With PBEsol ΔSCF on r²SCAN+rVV10 geometries, we obtain for a C atom (bonded to 3 H and C) of intact adsorbed EtSH on hydroxylated (001) face of monoclinic-phase HfO2 bearing 7.6 bridging OH groups per square nanometer (coverage = 0.95/nm2) (remark: its lab check passed, but had no case like this) an EB(C 1s) (adsorbate-free surface E_vac = 0, calibrated to one experimental line) of 290.36 eV.
With r²SCAN ΔSCF on r²SCAN+rVV10 geometries, we obtain for a C atom (in C4H12NSi; bonded to 3 H and C; one of 2 alike) of reacted SiH2(NEt2)2 (split into C4H12NSi (on Si) and C4H10N (on Si)) on bare Si(100), with buckled dimers (p(2×2)) (coverage 0.42 per nm²) (remark: its lab check passed, but had no case like this; other products may be lower) an EB(C 1s) (adsorbate-free surface E_vac = 0, calibrated to one experimental line) of 290.22 eV.
With r²SCAN ΔSCF on r²SCAN+rVV10 geometries, we obtain for a C atom (in C10H10LaO3; bonded to H, 2 C and La; C-C 1.41 to 1.42 Å, C-La 2.83 Å; one of 5 alike) of the adsorbed product of the step O-La(C5H5)2* + O3 → O-La(C5H5)(C5H5O3)* (earlier: LaCp3 binds at O-H and loses Cp as CpH) on α-cristobalite SiO2(101) surface with 4.9 single silanol groups per nm² (coverage = 0.61/nm2) (remark: its lab check passed, but had no case like this; the product may have lower forms) an EB(C 1s) (adsorbate-free surface E_vac = 0, calibrated to one experimental line) of 289.25 eV.
Calculations on a C atom (bonded to H and 2 C) of intact adsorbed acetylacetone (enol) on clean surface of Al2O3 in the amorphous phase (coverage = 0.90/nm2) with HSE06 ΔSCF on r²SCAN+rVV10 geometries (remark: one small patch, and a learned potential made the glass; at best metastable, as a reacted form is lower) yield an EB(C 1s) (adsorbate-free surface E_vac = 0, calibrated to one experimental line) of 289.80 eV.